First-principles data

BaPdCuSb₂ (100) [#129], film thickness 7.0 Å
functional: HSE06
near-Fermi-level density of states (DOS, window half-width ≈ 0.2 eV): 0.572 states/eV per atom